Computed values

crystal  space group  theory  highest LO frequency of the IR-active modes [1/cm]
Cu4O10Se3  #2  r2SCAN and HSE06  836
stannite-type SnMgCu2S4  -  DFT (r2SCAN)  370
kukharenkoite-(La) (Ba2LaC3O9F)  -  DFT (r2SCAN)  1552
PbSeO4  P21/c  DFT (r2SCAN)  921
cubic In2O3  -  DFT (r2SCAN)  614
LaGeS3  #14  DFT (r2SCAN)  428
WO3  P212121  DFT (r2SCAN)  1072
A-site-ordered perovskite Al4Mn3YO12  -  r2SCAN+U and HSE06  788
BeZnGe2N4  #82  DFT (r2SCAN)  863
MgGeN2  #122  DFT (r2SCAN)  818
Ag2SrSiSe4  #23  r2SCAN and r2SCAN+rVV10  428
BaAu2SiSe3S  P1  r2SCAN and r2SCAN+rVV10  498
wurtzite MnSe  -  r2SCAN and HSE06  259
CuLuO3  #62  DFT (r2SCAN)  675
GdOCl  P4/nmm  r2SCAN and HSE06  566
C7H7ClCoN2O4  C2/c  r2SCAN+rVV10 and HSE06  3273